PBEsol+U+D4 predicts that ordered Zn0.5Hg0.5Se (P3m1) (remark: without LO-TO splitting) has a highest zone-center phonon frequency of 227 cm-1.
r2SCAN-L gives FeNi5 (P4/mmm) a density of states within about 0.2 eV of the Fermi level of 1.109 states/eV per atom, a spin polarisation near the Fermi level of -71.91 % and a largest spin moment on one atom of 2.726 μB.
r2SCAN predicts that YAlSn (P-6m2) has a density of 5.460 g/cm³, a mean distance to the nearest neighbour of 2.834 Å, a lattice constant a of 4.505 Å, a lattice constant c of 4.060 Å and a mean distance from the Y site to its 12 nearest neighbours of 3.299 Å.
PET-OMAD-S (machine-learned potential) predicts that Hf6CNO (P312) (-3% uniaxial strain along [1-100]) (remark: without LO-TO splitting) has a highest zone-center phonon frequency of 616 cm-1.
r2SCAN predicts that HP3-silicon disulfide (biaxially strained by -0.8% in the (001) plane) has an energy relative to the unstrained cell of 0.282 meV/atom and a mean in-plane stress, positive in tension of -0.213 GPa.
PBEsol gives L12 NiPt3 (Pm-3m) a volume of 14.0 Å³/atom.
PET-OMat-S (machine-learned potential) predicts that Ti3Co2PtGe3 (R32) has a formation energy of -0.61 eV/atom.
PET-OMAD-S (machine-learned potential) gives ordered ZnS0.5Se0.5 (P6_3mc) a formation energy of -0.74 eV/atom.
r2SCAN predicts that Na2LiAg3C6 (R32) has a volume of 19.7 Å³/atom.
PBEsol predicts that gallium arsenate (Cmmm) has a mean electron effective mass of 0.21 m_e.
PBEsol gives Hf2GaN (Cm) a volume of 15.2 Å³/atom.
HSE06 predicts that Ba5Bi2O2 (P4/mmm) has a volume of 34.3 Å³/atom.